DFT results

When MgO (Fm-3m) is measured, the band gap is 7.8 eV (direct). At the PBE0@PBE level, periclase (magnesium monoxide) shows a computed band gap of 6.9 eV. According to r2SCAN+D3(BJ)-ATM, a neutral tellurium monovacancy in a sheet of TiSTe (in-plane strain εxx = εyy = +3%, 36 atoms per cell) (remark: doubtful) has a work function of 5.2 eV. At the PBEsol+D3(BJ) level, neutral phosphorus on the gallium site (next to 3 As and 1 P) in AlGa3P2As2 (R3m) (relative to the pure elements, supercell of 32 atoms) (remark: doubtful: it includes the strain energy of another functional's geometry) shows a formation energy of 2.4 eV. According to DFT (LDA), the (001) facet of KSbS2 (C2/c) (8.8-Å-thick slab) has an electron affinity of 3.8 eV. At the DFT-r2SCAN level, an atomically thin sheet of PtTiSe3Te (Cm) (N = 4 layers) shows a density of states within about 0.2 eV of the Fermi level of 0.204 states/eV per atom. At the PBE+D3(BJ) level, the (100) facet of BAl2As2Sb (Imm2) (3.9-Å-thick slab) (remark: doubtful: it includes the strain energy of another functional's geometry) shows a surface energy of 0.8 J/m². At the MACE-MPA-0 (machine-learned potential) level, the (11-20) facet of Li5NaP2 (P3m1) (10.8-Å-thick slab) shows a surface energy of 0.6 J/m². According to DFT-r2SCAN, ZnAl (Pmma) (remark: doubtful: it includes the strain energy of another functional's geometry) has an energy of mixing from Al and Zn in the P63/mmc structure of 80.53 meV/atom.